Task: estimate the PBEsol result for a neutral vacant Sb site (Va_Sb) (next to 6 Te) in a sheet of Sb2 Se1 Te2 (supercell of 35 atoms).
Answer: thickness t measured between outermost atomic centres 7.185 angstrom, average nearest-neighbor outward relaxation at the defect site -0.163 angstrom and maximum change in position of a host atom 0.231 angstrom

Task: estimate the r2SCAN result for neutral Te on the S site (Te_S) (site 2 of 3) in a sheet of Hf1 S3 Te1 Zr1 (supercell of 36 atoms).
Answer: thickness t measured between outermost atomic centres 3.343 angstrom, average nearest-neighbor outward relaxation at the defect site 0.035 angstrom and maximum change in position of a host atom 0.077 angstrom

Task: estimate the PBEsol result for a neutral vacant Se site (Va_Se) (next to 3 Bi and 3 In) in a sheet of bismuth indium selenide BiInSe3 (supercell of 35 atoms).
Answer: thickness t measured between outermost atomic centres 6.766 angstrom, average nearest-neighbor outward relaxation at the defect site -0.030 angstrom and maximum change in position of a host atom 0.271 angstrom

Q: What does PBEsol give for a neutral Te-on-Bi antisite (site 1 of 3) in a sheet of Bi3SbTe6 (20-atom cell)?
A: The thickness t measured between outermost atomic centres is 7.527 angstrom, the average nearest-neighbor outward relaxation at the defect site is 0.017 angstrom and the maximum change in position of a host atom is 0.427 angstrom.

Task: estimate the PBE result for a (001) film of Fe4Ni (about 7 Å thick) (remark: doubtful).
Answer: thickness t measured between outermost atomic centres 5.553 angstrom

Q: What does LDA give for Se substituting for Cl (Se_Cl) in a sheet of Cl1 Cr1 O1 (doped with 25% selenium)?
A: The thickness t measured between outermost atomic centres is 5.095 angstrom, the average distance from the impurity site to the 2 nearest atoms is 2.303 angstrom and the relative change in area per atom is -0.247 %.

Task: estimate the PBEsol result for a neutral vacant S site (Va_S) in a sheet of platinum sulfide PtS2 (+2% in-plane biaxial strain, 36-atom supercell).
Answer: thickness t measured between outermost atomic centres 2.355 angstrom, average nearest-neighbor outward relaxation at the defect site -0.013 angstrom and maximum change in position of a host atom 0.049 angstrom

Q: What does PBEsol give for Sb substituting for Te (Sb_Te) in a sheet of I1 Sc1 Te1 (doped with 25% antimony)?
A: The thickness t measured between outermost atomic centres is 3.640 angstrom, the average distance from the impurity site to the 3 nearest atoms is 2.863 angstrom and the relative change in area per atom is -3.827 %.